DFT results

Within PBE0-D3(BJ)/SMD//B3LYP-D4 with 12 explicit outer waters, the reaction of [Ti(OH)4(H2O)2] with C6H8O7 in water to give [Ti(C6H5O7)(OH)(H2O)2] and 3 H2O (ligand, in any protonation state: citrate) (remark: not checked against measurements, and ωB97M-V/SMD's mean absolute error on binding constants is 1.8 log units) is found to have a log10 equilibrium constant (25 °C) of 15.1.
Within RPBE//rev-vdW-DF2, the reaction Ta((CH3)3CN)(N(CH3)2)2(NH2)* → Ta((CH3)3CN)(HN(CH3)2)(N(CH3)2)(NH)* on N-terminated ε-TaN(10-11) is found to have a transition-state energy relative to the adsorbed reactant of 0.41 eV.
Within hybrid DFT (HSE06), interstitial O in a stack of amorphous SiO2 between Mo(110) electrodes with 1.8 more O per nm² (interface 1, 7.3 Å from the electrode's outermost plane, within the amorphous SiO2, 8.9×10¹³ per cm²) (remark: one site in one model; includes another atom's leaving its site; only metastable here; includes a wider rearrangement of the stack; a lone defect's would differ; only one void was searched; not checked against measurements) is found to have a formation energy at the Fermi energy of the electrode, using the O2 molecule as the chemical potential reference of 0.43 eV.
Within DFT (r2SCAN), the point defect Ge_{i} in diamond cubic Si (net magnetization 0 μB (q = 0), 1 μB (q = -1)) (remark: one charge would lose its carrier to a band; this method missed its lab check) is found to have a trap level Et − Ev (0/-1) of 0.82 eV and a trap depth Ec − Et (0/-1) of -0.05 eV.
Within DFT (PBEsol), the band of the bend of OH bonded to Hf (one mode per cell) at the reacting site before the step O-H* + MoO2Cl2 → O-MoO2Cl* + HCl on hydroxylated monoclinic HfO2(-111), with 2.3 terminal OH and 2.3 bridging OH per nm² (1.3 nm² cell) (remark: not checked against measurements) is found to have an IIR per cell (E ⊥ surface) of 16 km/mol.
Within r2SCAN-D4/SMD//B3LYP-D4, the aqueous cleavage of the Si-Si bond of SiH-Si across the dimer of a nine-atom cage cut from Si(100) and capped with H (a cluster model of silicon) by F⁻ (explicit solvation by 3 further H2O, 1 mol dm⁻³ etchant, by an associative mechanism) (remark: this method missed its lab check; no saddle was found, so a constrained structure stands in for it) is found to have a G(TS2) − G(separated reactants) for the Si–Si bond-breaking step at 25 °C of 67.1 kJ/mol and a G_rel of the 3rd TS (Si-O bond-forming step, T = 25 °C, zero at separated reactants) of 79.6 kJ/mol.
A Hf atom (bonded to 7 O at 2.04 to 2.36 Å; 5.4 Å into the amorphous HfO2 from the interface) in a stack of model 2 of an amorphous HfO2 film on amorphous SiO2 was studied in r2SCAN ΔSCF on HSE06 geometries (remark: atoms' shifts narrowly missed their lab check; one small model of the interface; the frozen core made Hf's shifts 21% too large in test molecules), where its Hf 4f core-electron binding energy shift (ΔCEBE), with the a-HfO2 interior average set to zero equals 0.28 eV.
An In atom (bonded to 4 O at 2.03 to 2.09 Å) in am-InGaZnO4 (pristine structure from quench run 5) was studied in DFT (r2SCAN) (remark: such values missed their lab check, which had only other elements; a learned potential made the glass), where its ¹¹⁵In nuclear quadrupole coupling constant (C_Q) equals 226 MHz and its EFG asymmetry parameter η equals 0.76.